FeOCl in Pmmn
functional: r2SCAN+U+rVV10
largest atom-resolved magnetic moment: 3.89 μB
volume magnetization μ_0M: 0.00 T
FM stabilisation energy against the most favourable competing order: -112 meV per magnetic atom

Tl3Eu in P63/mmc
functional: r2SCAN
largest atom-resolved magnetic moment: 6.91 μB
volume magnetization μ_0M: 0.00 T
absolute value of the spin polarization at E_F: 0.00 %
FM stabilisation energy against the most favourable competing order: -13 meV per magnetic atom

NiCrTiS4 in Imma
functional: r2SCAN
largest atom-resolved magnetic moment: 2.70 μB
volume magnetization μ_0M: 0.19 T
absolute value of the spin polarization at E_F: 76 %
FM stabilisation energy against the most favourable competing order: 12 meV per magnetic atom

GaFe3Li4O8 in R-3m
functional: r2SCANh
largest atom-resolved magnetic moment: 4.00 μB
volume magnetization μ_0M: 1.22 T

CuCoHf2Ge2 in Pmc21
functional: r2SCAN
largest atom-resolved magnetic moment: 1.07 μB
volume magnetization μ_0M: 0.00 T
absolute value of the spin polarization at E_F: 0.00 %
FM stabilisation energy against the most favourable competing order: -33 meV per magnetic atom

CuDy2Ge4O12 in P-1
functional: r2SCAN
remark: 4f moments left out; the magnetic order is undecided
largest atom-resolved magnetic moment: 0.71 μB
volume magnetization μ_0M: 0.05 T
FM stabilisation energy against the most favourable competing order: 0.0 meV per magnetic atom

CuNi4Li3 in Pmna
functional: r2SCAN
largest atom-resolved magnetic moment: 0.43 μB
volume magnetization μ_0M: 0.17 T
absolute value of the spin polarization at E_F: 41 %
FM stabilisation energy against the most favourable competing order: 7 meV per magnetic atom

ThFe3Al2 in Cmmm
functional: r2SCAN
largest atom-resolved magnetic moment: 2.63 μB
volume magnetization μ_0M: 0.84 T
absolute value of the spin polarization at E_F: 25 %
FM stabilisation energy against the most favourable competing order: 47 meV per magnetic atom

Ni9Na5O16 in P2/m
functional: r2SCAN+U
largest atom-resolved magnetic moment: 1.67 μB
volume magnetization μ_0M: 0.19 T
absolute value of the spin polarization at E_F: 100 %
FM stabilisation energy against the most favourable competing order: -37 meV per magnetic atom

RuCo3Lu2 in R-3m
functional: r2SCAN
largest atom-resolved magnetic moment: 1.68 μB
volume magnetization μ_0M: 0.58 T
absolute value of the spin polarization at E_F: 44 %

CrNb2B2 in P4/mbm
functional: r2SCAN
remark: the magnetic order is undecided
largest atom-resolved magnetic moment: 0.36 μB
volume magnetization μ_0M: 0.03 T
absolute value of the spin polarization at E_F: 35 %
FM stabilisation energy against the most favourable competing order: 2 meV per magnetic atom

NbV3O8 in P2/m
functional: HSE06
remark: the magnetic order is undecided
largest atom-resolved magnetic moment: 1.48 μB
volume magnetization μ_0M: 0.37 T
FM stabilisation energy against the most favourable competing order: 0.0 meV per magnetic atom